formula & symmetry & functional & position of the strongest infrared absorption band [cm⁻¹] & integrated IR intensity (strongest peak) [km/mol] & ΣI_IR [km/mol] & highest polar longitudinal optical phonon frequency [cm⁻¹] \\
\hline
delta-germanium disulphide & I4$_1$/acd & r²SCAN+rVV10 and r²SCAN & 374 & 229 & 699 & 433 \\
C16H12Ag2N8 & P-1 & r²SCAN+rVV10 and r²SCAN & 2229 & 1614 & 4528 & 3119 \\
LaY$_3$V$_4$O$_{16}$ & C222 & r²SCAN & 786 & 5622 & 23578 & 960 \\
NaLa2RuO6 & P21/c & r²SCAN and HSE06 & 376 & 1240 & 9674 & 682 \\
BaCu2(TeO3)2Cl2 & P21 & r²SCAN and HSE06 & 619 & 1165 & 6306 & 750 \\
MnTi$_2$S$_6$ & P$\bar{3}$m1 & r²SCAN+U+rVV10 and HSE06 & 166 & 8165 & 9457 & 408 \\
chromium phosphorus tetrasulfide (CrPS$_4$) & C2/m & r²SCAN+rVV10 and PBEsol+U & 503 & 662 & 1944 & 618 \\
tin hexathiohypodiphosphate (Sn$_2$P$_2$S$_6$) & P2$_1$/c & r²SCAN & 554 & 1038 & 4486 & 593 \\
čejkaite (tetrasodium uranyl tricarbonate) & Cc & r²SCAN & 1576 & 2156 & 10048 & 1648 \\
BaAgNiF$_6$ & C2 & r²SCAN+U and HSE06 & 358 & 379 & 1858 & 488 \\
Ge$_3$F$_8$ & P2$_1$/c & r²SCAN+rVV10 and r²SCAN & 279 & 462 & 4075 & 680 \\
strontium nitride chloride (Sr$_2$NCl) & R$\bar{3}$m & r²SCAN & 255 & 1759 & 2461 & 452 \\